First-principles data

We ran r²SCAN on V6PS in Pm-3 and found that its energy of formation is -0.59 eV per atom.
We ran optB86b-vdW on TiTl2 in C2/m and found that its volume is 23.0 Å³ per atom.
When VCu in P4/mmm is calculated with r²SCAN, the net moment is 0.00 μB per atom.
We ran r²SCAN on Mn5Al2Si3 in C2/m and found that its density is 5.44 g/cm³, its energy above competing phases is 63 meV/atom, its cohesive energy is 4.02 eV/atom and its states at Fermi level is 0.54 per eV per atom.
When Cs2ZnSn in Cmcm is calculated with r²SCAN, the energy of formation is -0.26 eV per atom.
We ran r²SCAN on LiY2CoC2 in P4_2/mnm and found that its volume is 16.0 Å³ per atom.
When Sr5Sn2Ge in Fmmm is calculated with r²SCAN, the volume is 36.3 Å³ per atom.
When RuO3 in Immm is calculated with r2SCAN+rVV10, the density is 5.23 g/cm³, the energy above competing phases is 52 meV/atom, the cohesive energy is 4.71 eV/atom and the states at Fermi level is 0.37 per eV per atom.
We ran r2SCAN+U on NaBaTi4VTcO14 in R3 and found that its largest atomic moment is 1.43 μB, its magnetisation is 0.00 T and its lead of parallel spins over the best other order is -117.4 meV per magnetic atom.
When Er2Mo4Mn3B6 in R-3m is calculated with r²SCAN (remark: 4f moments left out), the largest atomic moment is 3.59 μB, the magnetisation is 0.00 T, the size of the spin polarisation at Fermi level is 0.00 % and the lead of parallel spins over the best other order is -45 meV per magnetic atom.
We ran r²SCAN on MgMo2CN2 in R-3m and found that its shear modulus is 189 GPa and its Young's modulus is 467 GPa.
When K2RhO3 in Immm is calculated with r²SCAN, the density is 3.76 g/cm³, the energy above competing phases is 71 meV/atom, the cohesive energy is 3.83 eV/atom and the states at Fermi level is 0.26 per eV per atom.
We ran derived from G₀W₀@HSE06 on Na2CdOF2 in I4/mmm and found that its widening of HSE06's gap by G0W0 is 1.19 eV.
We ran a learned potential, on a structure that the potential relaxed and DFT didn't on Mg3MoN4 in P2_1/m and found that its volume by a learned potential, on a structure that it relaxed and DFT didn't is 12.17 Å³ per atom, its formation energy by a learned potential, on a structure that it relaxed and DFT didn't is -0.818 eV per atom and its energy above rivals by a learned potential, on a structure that it relaxed and DFT didn't is 40 meV per atom.
When Ga2Mo3O12 in Pbcn (no spin) is calculated with r2SCAN+U, the density is 3.79 g/cm³.
We ran r2SCAN+rVV10 on Al2Se3 in P3m1 and found that its net moment is 0.00 μB per atom.
We ran r2SCAN+rVV10 on YZnAsO in R-3m and found that its net moment is 0.00 μB per atom.
We ran r2SCAN+U on ZnNiZrO5 in P4/nmm and found that its calculated band gap is 0.00 eV.
We ran r²SCAN on Mn3GeB in Pm-3m and found that its net moment is 2.12 μB per atom.
We ran HSE on B2O2S in Cm and found that its calculated band gap is 5.13 eV.
We ran GGA-PBEsol on Ti2FeNiPbSb in R3m and found that its energy of formation is -0.34 eV per atom.
We ran r2SCAN+U on CoMnF6 in C2/c and found that its volume is 12.2 Å³ per atom.
When Lu2HgSiO6 in P4_2/nnm is calculated with r2SCAN+rVV10, the volume is 12.3 Å³ per atom.
We ran r²SCAN on B2 ScAu and found that its net moment is 0.00 μB per atom.